Calculated properties

| Compound | System | Method | Remark | Thermodynamic transition level ε(+2/+1) relative to the valence band maximum of amorphous InGaZnO4 [eV] |
|---|---|---|---|---|
| a-SiO2/a-InGaZnO4 interface with a nearby oxygen vacancy | 1.2 Å into the a-InGaZnO4 from interface 2 | TASK | one site in one model; a metastable level in HSE06; includes a wider rearrangement of the stack; a lower structure may be missing; the same calculation in HSE06 missed its lab check | 1.02 |